| Crystal | Symmetry | Theory | Electrons per atom (filled shells, As 4p) | Band centre from the valence band top (filled shells, As 4p) [eV] | Electrons per atom (filled shells, O 2p) | Band centre from the valence band top (filled shells, O 2p) [eV] | Electrons per atom (filled shells, N 2p) | Band centre from the valence band top (filled shells, N 2p) [eV] |
|---|---|---|---|---|---|---|---|---|
| monoclinic CH$_8$AsN$_3$O$_4$ | No. 14 | r2SCAN+rVV10 | 1.2 | -4.91 | 5.0 | -2.71 | 4.2 | -4.76 |